{"formula": "orthorhombic CoScSi", "sg": "Pnma", "xc": "GGA-PBEsol", "volume [Å³/atom]": 14}